{"compound": "In3MoO6", "space_group": "R3, no. 146", "method": "r²SCAN+U", "volume [Å³ per atom]": 12.6}
{"compound": "Mg2Ni6Ga5", "space_group": "Pm-3, no. 200", "method": "DFT (r2SCAN)", "volume [Å³ per atom]": 13.1}
{"compound": "SrInO2(NO2)", "space_group": "P-1, no. 2", "method": "DFT (r2SCAN)", "volume [Å³ per atom]": 13.8}
{"compound": "Mo4C", "space_group": "P4/mmm, no. 123", "method": "DFT (r2SCAN)", "volume [Å³ per atom]": 13.8}
{"compound": "Cd2BeO3", "space_group": "P-421m, no. 113", "method": "DFT (r2SCAN)", "volume [Å³ per atom]": 11.4}
{"compound": "ZrSn2Se6", "space_group": "C2/c", "method": "r²SCAN+rVV10", "volume [Å³ per atom]": 28.2}
{"compound": "NiZrSe5", "space_group": "Cmcm, no. 63", "method": "r²SCAN+rVV10", "volume [Å³ per atom]": 22.2}
{"compound": "Na4CdO3", "space_group": "I-4m2", "method": "r²SCAN+rVV10", "volume [Å³ per atom]": 14.4}
{"compound": "RuTaO5", "space_group": "C2, no. 5", "method": "r²SCAN+rVV10", "volume [Å³ per atom]": 11.1}
{"compound": "La(ClO2)(SO4)", "space_group": "C2/m, no. 12", "system": "ISPIN = 1", "method": "r²SCAN+rVV10", "volume [Å³ per atom]": 15.7}
{"compound": "Ni3GeS5", "space_group": "P63mc", "method": "r²SCAN+rVV10", "volume [Å³ per atom]": 16.7}
{"compound": "VMo2O5", "space_group": "P-1, no. 2", "method": "r²SCAN+U", "volume [Å³ per atom]": 11.6}